Calculations on the reaction Al-O + H2 → Al-H + H-O of one molecule with one Al-O bond in amorphous Zr2Al2O7 (at one 2.08 Å bond picked as typical, with the attacked Al bonded to 5 O, and the leaving O to 2 Al and 2 Zr at angles of 91°, 94° and 109° to the bond) with transition-state theory on r2SCAN+rVV10 (remark: not checked against measurements; a learned potential made the glass; other bonds change too; the search is unsure in glasses with a metal; a higher saddle may lie on the way; no tunnelling or back reaction) yield a common logarithm of the rate constant in s⁻¹ at T = 400 °C, given a molecule neighboring the bond of 5.3, a log10 of the reaction rate per bond in s⁻¹ at 400 °C, in equilibrium with the gas at 1 bar of -9.4, a common logarithm of the rate constant in s⁻¹ at T = 900 °C, given a molecule neighboring the bond of 8.4 and a log10 of the reaction rate per bond in s⁻¹ at 900 °C, in equilibrium with the gas at 1 bar of -2.7.
With rev-vdW-DF2 + harmonic transition-state theory, we obtain for inward diffusion of C at the Ti(0001) surface (1.9 C atoms/nm², from its most stable site up to 2.15 Å deep to that 2.15 to 4.3 Å deep) (remark: this method missed its lab check; magnetic, but relaxed without spin; a whole plane shifted sideways, so it may depend on the slab's size) a decimal logarithm of the rate constant k in reciprocal seconds at 200 °C of 0.6, a decimal logarithm of the rate constant k in reciprocal seconds at 300 °C of 2.8 and a decimal logarithm of the rate constant k in reciprocal seconds at 400 °C of 4.3.
Calculations on the reaction Ti-O + NH3 → Ti-NH2 + H-O of one molecule with one Ti-O bond in amorphous SrTiO3 (at one 1.78 Å bond picked as typical, with the attacked Ti bonded to 4 O, and the leaving O to 1 Ti and 3 Sr at angles of 99°, 108° and 133° to the bond) with transition-state theory on r2SCAN+rVV10 (remark: not checked against measurements; a learned potential made the glass; other bonds change too; the search is unsure in glasses with a metal; includes the molecule's move from another atom, where it may react more easily; the attacked bond doesn't fully break; no tunnelling or back reaction) yield a common logarithm of the rate constant in s⁻¹ at T = 400 °C, given a molecule neighboring the bond of 2.4 and a common logarithm of the rate constant in s⁻¹ at T = 900 °C, given a molecule neighboring the bond of 7.1.
With r2SCAN+rVV10 + harmonic transition-state theory on rescaled rev-vdW-DF2 geometries and vibrations, we obtain for silicon in-diffusion at Pt(111) (Si coverage 2.1 atoms/nm², from the most stable surface site to the most stable subsurface site up to 2.15 Å deep) (remark: not checked against measurements; a lower route may have been missed; the saddle leads to a state with a displaced host atom) a decimal logarithm of the rate constant k in reciprocal seconds at 200 °C of 4.1, a decimal logarithm of the rate constant k in reciprocal seconds at 300 °C of 5.5 and a decimal logarithm of the rate constant k in reciprocal seconds at 400 °C of 6.6.